DFT results

the reactant complex of the gas-phase abstraction WO2Cl2 + H → WO2Cl + HCl, doublet by r2SCAN-D4//ωB97X-D3(BJ) (remark: not checked against measurements; strong spin-orbit coupling is left out) → enthalpy at 298 K relative to the separated reactants -3.0 kJ/mol